| Formula | System | Method | Remark | Quadrupole coupling C_Q of ¹⁷O [MHz] | Field-gradient asymmetry η |
|---|---|---|---|---|---|
| low-density non-crystalline InGaZnO4 (mass density 5.24 g/cm³) | O atom (bonded to 2 In, 1 Ga and 1 Zn; to 1 In, 1 Ga and 2 Zn without the defect; 2.43 Å from the defect) at an O vacancy (charge +2; the missing O was bonded to 2 In and 1 Zn; nearest metals In at 2.0 Å, In at 2.1 Å, Zn at 2.3 Å, Ga at 3.1 Å and Zn at 3.2 Å) | DFT (r2SCAN) | such values missed their lab check; a learned potential made the glass; includes a lasting rearrangement of the glass | -3.54 | 0.22 |